Calculated properties

C52H46S4 [#2] by rVV10 (remark: without LO-TO splitting) => highest phonon wavenumber at q = 0 (without LO–TO splitting) 3120 cm^-1